Relaxed structures from a DFT study of Mg in place of Hf at the 180° domain wall on (100) in polar orthorhombic (Pca21) Hf0.5Zr0.5O2

They can include metastable forms and reference structures, such as a clean host or a free molecule. Learned potentials proposed many of the starting structures, and made any amorphous part.

The defect with the wall at one place (Hf31MgO128Zr32, charge -2), relaxed in r2SCAN+rVV10:
192
Lattice="5.0629 5.039 0 -5.0629 5.039 0 -0.0854 -0.0874 41.9046" pbc="T T T"
Hf -4.946 4.934 0.148
Hf 0.117 4.934 0.148
O -2.813 5.781 0.586
O 2.25 5.781 0.586
O -1.225 3.425 1.254
O -1.225 8.464 1.254
O 1.291 3.596 1.361
O 1.291 8.635 1.361
O -0.464 0.797 1.918
O -0.464 5.837 1.918
Zr -2.415 4.905 2.437
Zr 2.648 4.905 2.437
Hf 0.072 2.57 2.769
Hf 0.072 7.609 2.769
O -3.098 6.656 3.221
O 1.965 6.656 3.221
O -1.167 3.944 3.849
O 3.896 3.944 3.849
O -3.72 3.93 3.986
O 1.343 3.93 3.986
O -0.593 1.569 4.505
O -0.593 6.607 4.505
Zr -2.454 2.56 5.057
Zr -2.454 7.599 5.057
Hf 0.077 4.899 5.395
Hf 0.077 9.938 5.395
O -3.143 5.875 5.866
O 1.92 5.875 5.866
O -1.184 3.529 6.449
O -1.184 8.568 6.449
O 1.332 3.536 6.609
O 1.332 8.575 6.609
O -0.609 0.864 7.12
O -0.609 5.903 7.12
Zr -2.463 4.909 7.69
Zr 2.599 4.909 7.69
Hf 0.064 2.566 8.023
Hf 0.064 7.605 8.023
O -3.159 6.631 8.492
O 1.904 6.631 8.492
O -1.193 3.937 9.065
O 3.87 3.937 9.065
O -3.741 3.932 9.23
O 1.322 3.932 9.23
O -0.623 1.563 9.737
O -0.623 6.602 9.737
Zr -2.475 2.562 10.323
Zr -2.475 7.601 10.323
Hf 0.056 4.906 10.654
Hf 0.056 9.944 10.654
O -3.169 5.879 11.113
O 1.893 5.879 11.113
O -1.202 3.535 11.686
O -1.202 8.574 11.684
O 1.313 3.541 11.852
O 1.313 8.579 11.852
O -0.632 0.873 12.354
O -0.632 5.911 12.355
Zr -2.484 4.91 12.957
Zr 2.58 4.91 12.956
Hf 0.049 2.566 13.285
Hf 0.049 7.604 13.288
O -3.177 6.634 13.732
O 1.888 6.634 13.734
O -1.209 3.94 14.309
O 3.854 3.94 14.304
O -3.757 3.933 14.474
O 1.305 3.933 14.475
O -0.639 1.563 14.974
O -0.639 6.597 14.975
Zr -2.489 2.567 15.591
Zr 2.572 2.566 15.589
Hf 0.043 4.905 15.92
Hf 0.045 9.955 15.921
O -3.176 5.878 16.352
O 1.879 5.882 16.355
O -1.215 3.535 16.939
O -1.213 8.577 16.919
O 1.298 3.542 17.101
O 1.302 8.583 17.093
O -0.641 0.885 17.599
O -0.642 5.914 17.598
Zr -2.49 4.909 18.224
Zr 2.565 4.91 18.223
Hf 0.044 7.602 18.537
Hf 0.038 2.569 18.578
O -3.18 6.637 18.974
O 1.886 6.642 18.981
O 3.853 3.935 19.519
O -1.223 3.949 19.58
O -3.769 3.942 19.705
O 1.3 3.941 19.731
O -0.641 1.555 20.244
O -0.627 6.611 20.225
Zr 2.584 2.586 20.844
Zr -2.518 2.575 20.86
Hf 0.04 4.954 21.24
Hf 0.06 9.928 21.176
O -3.16 5.886 21.606
O 1.895 5.871 21.617
O -1.257 8.652 22.107
O -1.208 3.5 22.209
O 1.306 8.576 22.316
O 1.292 3.522 22.364
O -0.562 0.853 22.907
O -0.654 5.893 22.89
Zr -2.483 4.897 23.411
Zr 2.64 4.87 23.447
Hf 0.054 2.565 23.785
Mg 0.184 7.536 23.787
O -3.151 6.649 24.241
O 2.085 6.635 24.232
O -1.201 3.918 24.842
O 1.304 3.959 24.95
O 3.846 3.956 24.88
O -3.728 3.965 24.953
O -0.489 1.617 25.624
O -0.505 6.649 25.646
Zr -2.503 2.538 25.972
Zr -2.427 7.581 25.973
Hf -4.977 4.845 26.304
Hf 0.077 4.897 26.337
O -2.833 5.732 26.771
O 2.179 5.73 26.777
O 1.233 3.307 27.526
O -1.302 3.631 27.516
O 1.214 8.352 27.526
O -1.298 8.681 27.535
O 0.206 0.702 28.245
O 0.187 5.731 28.277
Zr -2.703 4.88 28.599
Zr 2.354 4.871 28.608
Hf -0.131 2.544 28.923
Hf -0.138 7.587 28.944
O -2.113 6.673 29.42
O 2.947 6.67 29.411
O -3.931 3.954 30.083
O 1.133 3.951 30.087
O -1.386 3.911 30.201
O 3.677 3.91 30.209
O 0.487 1.598 30.768
O 0.489 6.639 30.776
Zr 2.385 2.548 31.218
Zr -2.673 2.55 31.211
Hf -0.133 4.884 31.557
Hf -0.131 9.925 31.558
O -1.999 5.855 32.089
O 3.065 5.857 32.089
O 1.126 3.525 32.681
O 1.128 8.564 32.68
O -1.39 3.516 32.825
O -1.391 8.555 32.827
O 0.534 0.843 33.37
O 0.532 5.88 33.371
Zr -2.66 4.902 33.845
Zr 2.402 4.904 33.844
Hf -0.124 2.565 34.19
Hf -0.124 7.604 34.188
O -1.976 6.627 34.725
O 3.087 6.628 34.725
O -3.929 3.925 35.294
O 1.134 3.925 35.294
O -1.383 3.941 35.441
O 3.68 3.941 35.441
O 0.545 1.569 35.993
O 0.545 6.608 35.994
Zr -2.654 2.554 36.475
Zr 2.41 2.554 36.474
Hf -0.116 4.889 36.821
Hf -0.117 9.928 36.82
O -1.971 5.862 37.346
O 3.092 5.862 37.345
O 1.14 3.535 37.916
O 1.14 8.575 37.916
O -1.382 3.505 38.037
O -1.382 8.544 38.038
O 0.516 0.827 38.638
O 0.516 5.865 38.638
Zr -2.628 4.896 39.1
Zr 2.435 4.896 39.1
Hf -0.142 2.565 39.44
Hf -0.142 7.604 39.44
O -2.101 6.698 39.926
O 2.962 6.698 39.926
O -3.848 3.848 40.538
O 1.215 3.849 40.538
O -1.305 4.058 40.636
O 3.758 4.058 40.636
O 0.198 1.658 41.274
O 0.198 6.697 41.274
Zr -2.639 2.52 41.725
Zr 2.424 2.52 41.725

The defect with the wall at one place (Hf31MgO128Zr32, charge -2), relaxed in r2SCAN+rVV10:
192
Lattice="5.0629 5.039 0 -5.0629 5.039 0 -0.0854 -0.0874 41.9046" pbc="T T T"
Hf -4.949 4.939 0.149
Hf 0.113 4.939 0.149
O -2.816 5.786 0.586
O 2.247 5.786 0.586
O -1.228 3.429 1.254
O -1.228 8.468 1.254
O 1.289 3.6 1.362
O 1.289 8.639 1.362
O -0.467 0.803 1.919
O -0.467 5.842 1.919
Zr -2.417 4.91 2.437
Zr 2.646 4.91 2.437
Hf 0.07 2.574 2.769
Hf 0.07 7.613 2.769
O -3.1 6.66 3.222
O 1.963 6.66 3.222
O -1.168 3.949 3.849
O 3.895 3.949 3.849
O -3.721 3.935 3.986
O 1.342 3.935 3.986
O -0.594 1.573 4.506
O -0.594 6.612 4.506
Zr -2.455 2.565 5.057
Zr -2.455 7.604 5.057
Hf 0.077 4.903 5.396
Hf 0.077 9.942 5.396
O -3.143 5.879 5.867
O 1.92 5.879 5.867
O -1.183 3.534 6.449
O -1.183 8.573 6.449
O 1.333 3.54 6.61
O 1.333 8.579 6.61
O -0.609 0.868 7.121
O -0.609 5.907 7.121
Zr -2.462 4.913 7.691
Zr 2.601 4.913 7.691
Hf 0.066 2.57 8.024
Hf 0.066 7.609 8.024
O -3.157 6.635 8.493
O 1.906 6.635 8.493
O -1.191 3.941 9.066
O 3.872 3.941 9.065
O -3.739 3.936 9.231
O 1.324 3.936 9.231
O -0.621 1.567 9.738
O -0.621 6.606 9.738
Zr -2.472 2.566 10.324
Zr -2.472 7.605 10.324
Hf 0.059 4.91 10.655
Hf 0.059 9.949 10.655
O -3.166 5.883 11.114
O 1.897 5.883 11.114
O -1.199 3.539 11.686
O -1.198 8.578 11.685
O 1.317 3.545 11.853
O 1.317 8.583 11.854
O -0.628 0.877 12.356
O -0.629 5.915 12.357
Zr -2.479 4.914 12.957
Zr 2.585 4.914 12.957
Hf 0.053 2.57 13.286
Hf 0.053 7.608 13.289
O -3.172 6.638 13.733
O 1.893 6.638 13.735
O -1.204 3.943 14.31
O 3.859 3.944 14.305
O -3.752 3.936 14.476
O 1.31 3.936 14.476
O -0.634 1.566 14.976
O -0.634 6.601 14.977
Zr -2.483 2.571 15.592
Zr 2.578 2.57 15.59
Hf 0.049 4.909 15.921
Hf 0.051 9.959 15.922
O -3.171 5.882 16.354
O 1.885 5.886 16.357
O -1.208 3.539 16.939
O -1.207 8.581 16.92
O 1.304 3.546 17.104
O 1.309 8.588 17.096
O -0.636 0.889 17.599
O -0.638 5.919 17.598
Zr -2.483 4.913 18.226
Zr 2.573 4.913 18.224
Hf 0.051 7.605 18.538
Hf 0.045 2.572 18.579
O -3.175 6.638 18.977
O 1.889 6.643 18.985
O 3.861 3.939 19.52
O -1.215 3.953 19.579
O -3.761 3.943 19.711
O 1.31 3.941 19.735
O -0.64 1.556 20.241
O -0.625 6.612 20.221
Zr 2.594 2.588 20.847
Zr -2.51 2.579 20.863
Hf -4.998 4.893 21.178
Hf 0.046 4.955 21.235
O -3.164 5.895 21.612
O 1.896 5.88 21.625
O -1.248 8.654 22.111
O -1.199 3.504 22.204
O 1.315 8.583 22.331
O 1.302 3.531 22.373
O -0.574 0.868 22.895
O -0.661 5.904 22.869
Zr -2.473 4.905 23.414
Zr 2.645 4.879 23.45
Hf 0.065 2.565 23.783
Mg 0.187 7.531 23.787
O -3.164 6.634 24.258
O 2.058 6.614 24.269
O -1.181 3.934 24.828
O 3.864 3.986 24.883
O 1.324 3.946 24.977
O -3.703 3.96 24.991
O -0.54 1.604 25.585
O -0.599 6.602 25.582
Zr -2.476 2.557 25.983
Zr -2.407 7.592 25.981
Hf -4.982 4.866 26.328
Hf 0.071 4.907 26.351
O -3.1 5.853 26.885
O 1.937 5.85 26.887
O -1.202 3.557 27.468
O -1.195 8.583 27.494
O 1.326 3.493 27.578
O 1.312 8.532 27.578
O -0.509 0.807 28.236
O -0.499 5.84 28.259
Zr -2.481 4.918 28.609
Zr 2.584 4.912 28.614
Hf 0.083 2.585 28.94
Hf 0.082 7.624 28.96
O -2.853 6.769 29.401
O 2.206 6.769 29.398
O -1.298 3.814 30.146
O -3.843 4.144 30.148
O 1.221 4.145 30.15
O 3.764 3.817 30.154
O 0.196 1.715 30.872
O 0.198 6.755 30.883
Zr -2.701 2.58 31.237
Zr 2.357 2.579 31.239
Hf -0.138 4.907 31.565
Hf 4.926 4.911 31.567
O -2.114 5.82 32.035
O 2.951 5.822 32.036
O 1.13 3.503 32.708
O 1.132 8.543 32.707
O -1.387 3.545 32.826
O -1.387 8.585 32.828
O 0.488 0.822 33.393
O 0.487 5.858 33.394
Zr -2.675 4.906 33.847
Zr 2.387 4.907 33.848
Hf -0.134 2.572 34.191
Hf -0.134 7.61 34.189
O -2.002 6.643 34.707
O 3.062 6.643 34.707
O -3.937 3.933 35.302
O 1.126 3.933 35.303
O -1.391 3.944 35.442
O 3.672 3.944 35.443
O 0.529 1.578 35.997
O 0.529 6.618 35.998
Zr -2.663 2.559 36.474
Zr 2.4 2.559 36.474
Hf -0.123 4.893 36.821
Hf -0.123 9.932 36.821
O -1.982 5.865 37.34
O 3.081 5.865 37.34
O 1.135 3.539 37.918
O 1.135 8.578 37.918
O -1.388 3.51 38.038
O -1.388 8.549 38.038
O 0.508 0.83 38.639
O 0.508 5.869 38.639
Zr -2.634 4.901 39.1
Zr 2.429 4.901 39.1
Hf -0.147 2.57 39.441
Hf -0.147 7.609 39.441
O -2.106 6.703 39.925
O 2.957 6.703 39.925
O -3.852 3.853 40.539
O 1.211 3.853 40.539
O -1.309 4.063 40.636
O 3.754 4.063 40.636
O 0.193 1.663 41.274
O 0.193 6.701 41.274
Zr -2.642 2.525 41.725
Zr 2.421 2.525 41.725
